DFT results

Compound & Symmetry & Case & experiment & Method & Remark & Result \\
\hline
In2LuAlSe4S2 & P1 & - & - & r2SCAN meta-GGA & - & mean electronic relative permittivity 8.274; long-wavelength refractive index (mean over directions) 2.876 \\
Rb2PdSeS & C2/m & - & - & DFT (PBEsol) & doubtful & mean electronic relative permittivity 6.144; long-wavelength refractive index (mean over directions) 2.479 \\
Ba4SbI4Cl & Immm & - & - & DFT (PBEsol) & doubtful: differences from other cells or methods may come from unequal k-meshes, smearings or other settings & mean electronic relative permittivity 4.864 \\
Ba2CaB2O6 & C2/m & - & - & DFT (PBEsol) & - & mean electronic relative permittivity 3.498; long-wavelength refractive index (mean over directions) 1.870 \\
TiRuAl2 & F-43m & +2.4% isotropic strain within the (001) plane & - & DFT (PBEsol) & doubtful & mean electronic relative permittivity 30.78; long-wavelength refractive index (mean over directions) 5.548 \\
Al4CO4 & Cmc21 & - & Al4CO4 (orthorhombic): refractive index = 2.01 (at 589 nm, greatest principal value) & r2SCAN meta-GGA & - & mean electronic relative permittivity 3.143; long-wavelength refractive index (mean over directions) 1.773 \\
MgCdHgS3 & Imm2 & - & - & r2SCAN meta-GGA & - & mean electronic relative permittivity 5.618; long-wavelength refractive index (mean over directions) 2.370 \\
rhombohedral tricalcium silicate & R3m & under uniaxial strain of +1% in the [0001] direction & unstrained Ca3SiO5 (hatrurite, R3m): size of the birefringence = 0.006 (at 589 nm, approximate value, natural mineral); unstrained Ca3SiO5 (hexagonal, R3m): refractive index = 1.716 (at 589 nm, along c) & AK13 & - & mean electronic relative permittivity 2.881; long-wavelength refractive index (mean over directions) 1.697; birefringence (extraordinary less ordinary index) -0.002 \\
Rb2PdHg2Cl8 & C2/m & - & - & r2SCAN+D3(BJ)-ATM & - & mean electronic relative permittivity 3.302; long-wavelength refractive index (mean over directions) 1.817 \\
ilmenite zinc metastannate & - & - & - & DFT-LDA & - & mean electronic relative permittivity 4.709; long-wavelength refractive index (mean over directions) 2.170; birefringence (extraordinary less ordinary index) -0.063 \\
MgScNO & P4/mmm & - & - & PBEsol+D3(BJ)-ATM & doubtful & mean electronic relative permittivity 7.800; long-wavelength refractive index (mean over directions) 2.793 \\
ScAsO3 & R3m & - & - & HLE16 & - & mean electronic relative permittivity 3.632; long-wavelength refractive index (mean over directions) 1.906; birefringence (extraordinary less ordinary index) -0.177 \\
YH2S2Cl & P21/m & - & - & r2SCAN meta-GGA & - & mean electronic relative permittivity 3.911; long-wavelength refractive index (mean over directions) 1.978 \\
K3BAsP & Cc & - & - & r2SCAN meta-GGA & - & mean electronic relative permittivity 4.154; long-wavelength refractive index (mean over directions) 2.038 \\
Ba2CaZn3O3S3 & R3 & - & - & DFT (PBEsol) & - & mean electronic relative permittivity 5.175; long-wavelength refractive index (mean over directions) 2.275; birefringence (extraordinary less ordinary index) -0.246 \\
MgLuNO & P4/mmm & - & - & DFT (PBEsol) & doubtful & mean electronic relative permittivity 8.482; long-wavelength refractive index (mean over directions) 2.913 \\